Calculated properties

Crystal, Symmetry, System, Method, Remark, Result
Co0.25Fe0.75B, Pnma, random alloy, DFT (r2SCAN), -, mean sizes of spin moments in atomic spheres (Fe) 1.97 μB; mean sizes of spin moments in atomic spheres (Co) 0.48 μB
beta-V2O5(10-2) surface, -, "half a plane of O termination above O (out of VO), O, V, V (out of VO), half a plane of O and O", r2SCAN+rVV10, -, outer atoms move out from slab middle (O) 0.08 Å
GaAlAsP, R3m, "(01-18) surface, ending in GaAlAsP over GaAlAsP, from the bulk band edges", hybrid DFT (HSE06), -, ionization energy 5.72 eV
Al2O3, C2/m, "Au migration by the interstitial mechanism, θ-phase, charge -1", DFT (r2SCAN), "In r2SCAN a form with the displaced host atom further from the guest, or the host further rearranged, lies up to 0.5 eV below the lowest compact form", migration barrier (along [0 1 0]) 0.94 eV; upper bound on the migration barrier (within the (2 0 -1) plane) 3.42 eV; upper bound on the migration barrier (in all three dimensions) 3.51 eV
trigonal YOF, -, S atom occupying a F lattice site (S_F), r2SCAN with HSE06 band edges, further charges may be stable, emission width at 300 K (electron capture at charge 0) 0.67 eV
BaYAgSe3(001) surface, Cmcm, half a plane of BaAgSe termination above Se, r2SCAN+rVV10, -, surface energy 0.76 J/m²
Ca2MgSb2, Cmc21, "(010) surface, ending in Ca over Sb", r2SCAN+rVV10, -, outer atoms move out from slab middle (Ca) -1.67 Å
Al17O21N3, P1, -, DFT (r2SCAN), -, volume 9.2 Å³ per atom
WSb2O6(001) surface, P-1, 4 O termination above 4 Sb, DFT (r2SCAN), -, surface energy 0.38 J/m²
MgTa2O6, Pbcn, Al atom occupying a Mg lattice site (Al_Mg), r2SCAN with HSE06 band edges, further charges may be stable, unpaired electrons (charge +1) 0.00; unpaired electrons (charge 0) 1
α-SrSiO3, -, "O vacancy (V_O), site 8f at 0.22 0.41 0.38", r2SCAN with HSE06 band edges, further charges may be stable, zero phonon line (electron capture at charge +1) 3.48 eV; relaxation energy (electron capture at charge +1) 1.46 eV; mean phonon energy (electron capture at charge +1) 69 meV; lower bound on the Huang Rhys factor (electron capture at charge +1) 21.2; classical barrier to nonradiative capture (electron capture at charge +1) 0.69 eV; emission peak if radiative (electron capture at charge +1) 2.02 eV
alpha-Cu3V2O8(010) surface, P-1, half a plane of Cu termination above O, DFT (r2SCAN), -, moment within spheres of topmost atoms (Cu) 0.55 μB
PaOI2, R3m, -, r2SCAN+rVV10, -, layer net moment 1 μB per formula unit; layer thickness between outermost nuclei 4.76 Å; layer strain when freed 0.0 %; layer spacing in the crystal 8.24 Å; shortest contact between layers 4.15 Å
Ba7Ga4Sb9, Pmmn, "(010) surface, ending in Ba over Sb and 2 Sb", r2SCAN+rVV10, -, tensile surface stress averaged over directions 0.6 N/m
MoCoP, Pnma, "(210) surface, ending in P over Mo", DFT (r2SCAN), -, outer atoms move out from slab middle (P) 0.01 Å
MgPd2PtO6, Cmmm, "O vacancy, site 8p at 0.21 0.37 0, in equilibrium with the phases into which the crystal would decompose", r2SCAN with HSE06 band edges, -, formation energy with Fermi level at valence band top (charge 0) 1.57 eV; formation energy with Fermi level at valence band top (charge -1) 1.73 eV; formation energy with Fermi level at valence band top (charge -2) 2.63 eV
LaAu2Si2(001) surface, I4/mmm, "Si termination above La and, on the other side, 2 Au termination above Si", DFT (r2SCAN), -, mean surface energy 1.31 J/m²; mean tensile surface stress averaged over directions 0.5 N/m
MgHg3Te4(010) surface, Pmn21, "Hg2Te2 termination above MgHgTe2, from the bulk band edges", hybrid DFT (HSE06), -, ionization energy 5.58 eV
Sc4SeS5, C2/m, "(201) surface, ending in half a plane of Se over S", DFT (r2SCAN), -, tensile surface stress averaged over directions -0.3 N/m
CaAlSiO4F, C2/c, F vacancy, DD-RSH-CAM, -, transition level above valence band (+1/0) 6.10 eV; transition level below conduction band (+1/0) 3.52 eV; transition level above valence band (0/-1) 6.77 eV; transition level below conduction band (0/-1) 2.85 eV
chalcopyrite MgGeAs2, -, Mg vacancy (V_Mg), r2SCAN with HSE06 band edges, -, unpaired electrons (charge +2) 0.00; unpaired electrons (charge +1) 1; unpaired electrons (charge 0) 0.00; unpaired electrons (charge -1) 1; unpaired electrons (charge -2) 0.00
Ba4CoNbO8(010) surface, Cmmm, "O termination above Ba2O, from the bulk band edges", r2SCAN+U, -, ionization energy 3.17 eV
Rb2ThF6, P-62m, "F vacancy (V_F), site 3g at 0.67 0 0.5, in the growth that favours it most", r2SCAN with HSE06 band edges, further charges may be stable, formation energy with Fermi level in mid gap -1.90 eV
PtIn6Ge2O9, Fm-3m, Ge self-interstitial (Ge_i), r2SCAN with HSE06 band edges, further charges may be stable, zero phonon line (electron capture at charge +4) 1.43 eV; relaxation energy (electron capture at charge +4) 0.63 eV; mean phonon energy (electron capture at charge +4) 36 meV; classical barrier to nonradiative capture (electron capture at charge +4) 0.26 eV; emission peak if radiative (electron capture at charge +4) 0.80 eV; emission width at 300 K (electron capture at charge +4) 0.46 eV